Compound & Symmetry & Case & Theory & Remark & Result \\
\hline
Hf5CN4 & #87 & neutral Hf monovacancy (next to 2 C and 4 N), calculated in a cell of 30 atoms & PBE & - & density of states within about 0.4 eV of the Fermi energy 0.232 states/eV per atom \\
Hf4C3N & #221 & - & SCAN & - & density of states within about 0.4 eV of the Fermi energy 0.180 states/eV per atom \\
hcp Cd & P63/mmc & - & WC & - & density of states within about 0.4 eV of the Fermi energy 0.239 states/eV per atom \\
Pd2Ni5IrSi8 & #8 & - & PBEsol & - & density of states within about 0.4 eV of the Fermi energy 0.289 states/eV per atom; E_mix (ref. PdNi3Si4 and PdIr3Si4, both Pm) -1.035 meV atom⁻¹ \\
LiRhAl2 & #225 & substitutional Cd impurity at the Al site, substituted fraction x = 1/16 & BLYP & - & density of states within about 0.4 eV of the Fermi energy 0.371 states/eV per atom \\
Fe5Pt3Ni4 & Pm & - & PBEsol & - & density of states within about 0.4 eV of the Fermi energy 0.997 states/eV per atom; spin polarization around the Fermi energy -33.87 %; maximum spin magnetic moment on a single atom 2.813 μB \\
cubic Mg2Sn & - & neutral Sn monovacancy, calculated in a cell of 24 atoms & PBEsol & doubtful & density of states within about 0.4 eV of the Fermi energy 0.229 states/eV per atom \\
TaMoS4 & P-6m2 & P substituting for S (next to 3 Mo), 1 in 16 & PBE+D3(BJ) & doubtful & density of states within about 0.4 eV of the Fermi energy 0.442 states/eV per atom \\
Nb3SnS8 & #44 & neutral S monovacancy (site 3 of 4), calculated in a cell of 24 atoms & r2SCAN & - & density of states within about 0.4 eV of the Fermi energy 0.389 states/eV per atom \\
WC-type NbN & - & substitutional P impurity at the N site, substituted fraction x = 1/18 & r2SCAN & - & density of states within about 0.4 eV of the Fermi energy 0.112 states/eV per atom \\
Al & Fm-3m & neutral N interstitial, 36-atom cell & AM05 & - & density of states within about 0.4 eV of the Fermi energy 0.401 states/eV per atom \\
W2MoGe2Si4 & #8 & neutral antisite Si on the W sublattice (next to 10 Si), calculated in a cell of 27 atoms & r²SCAN+SOC & - & density of states within about 0.4 eV of the Fermi energy 0.290 states/eV per atom \\
face-centered cubic Pd & - & - & LDA & doubtful & density of states within about 0.4 eV of the Fermi energy 1.653 states/eV per atom \\
pyrite-type NiS2 & Pa-3 & - & optB88-vdW & - & density of states within about 0.4 eV of the Fermi energy 0.759 states/eV per atom \\
TiTa2NbC4 & #10 & neutral Nb monovacancy, calculated in a cell of 32 atoms & rev-vdW-DF2 & - & density of states within about 0.4 eV of the Fermi energy 0.271 states/eV per atom \\
WSiC2 & #186 & substitutional Ga impurity at the Si site, substituted fraction x = 1/8 & PBE & - & density of states within about 0.4 eV of the Fermi energy 0.381 states/eV per atom \\
Pt & #225 & neutral H at an interstitial site, calculated in a cell of 27 atoms & PBEsol & - & density of states within about 0.4 eV of the Fermi energy 1.362 states/eV per atom \\
La5Sn3 & #193 & - & r2SCAN & - & density of states within about 0.4 eV of the Fermi energy 0.900 states/eV per atom \\
TiMoAl6 & C2/m & Pb substituting for Mo, 1 in 6 & PBEsol & - & density of states within about 0.4 eV of the Fermi energy 0.364 states/eV per atom \\
Hf5NbCN5 & #156 & substitutional Zr impurity at the Hf site (site 4 of 5), substituted fraction x = 1/15 & PBEsol & - & density of states within about 0.4 eV of the Fermi energy 0.293 states/eV per atom \\
WTiIr2O8 & Immm & - & PBE & - & density of states within about 0.4 eV of the Fermi energy 0.341 states/eV per atom \\
SiC & #6 & - & GFN1-xTB (tight binding) & - & density of states within about 0.4 eV of the Fermi energy 0.144 states/eV per atom \\
CuZnAl4 & #97 & substitutional Cd impurity at the Cu site, substituted fraction x = 1/4 & PBEsol & - & density of states within about 0.4 eV of the Fermi energy 0.283 states/eV per atom \\
LaIrIn5 & #123 & neutral antisite Ir on the In sublattice (11-fold site), calculated in a cell of 28 atoms & optB88-vdW & - & density of states within about 0.4 eV of the Fermi energy 0.429 states/eV per atom \\
Hf2Zr3CN4 & #8 & neutral Zr monovacancy (site 1 of 3), calculated in a cell of 30 atoms & PBEsol & - & density of states within about 0.4 eV of the Fermi energy 0.254 states/eV per atom \\
SrAg4Sb2 & #166 & - & r2SCAN & - & density of states within about 0.4 eV of the Fermi energy 0.127 states/eV per atom \\
Ga4Al2N5P & P3m1 & O substituting for N (site 5 of 5), 20% O & PBE & - & density of states within about 0.4 eV of the Fermi energy 0.166 states/eV per atom \\
pyrite-type PtBi2 & - & - & PBE & - & density of states within about 0.4 eV of the Fermi energy 0.407 states/eV per atom \\
Ni3Al4 & #12 & - & PBEsol & - & density of states within about 0.4 eV of the Fermi energy 0.268 states/eV per atom \\
Pt3Rh5 & #139 & - & revPBE & - & density of states within about 0.4 eV of the Fermi energy 1.517 states/eV per atom \\
Os & #63 & - & WC & - & density of states within about 0.4 eV of the Fermi energy 0.620 states/eV per atom \\
HfMoN2 & #187 & substitutional Zr impurity at the Hf site, 25% Zr substitution & r2SCAN & doubtful: differences from other cells or methods may come from unequal k-meshes, smearings or other settings & density of states within about 0.4 eV of the Fermi energy 0.503 states/eV per atom \\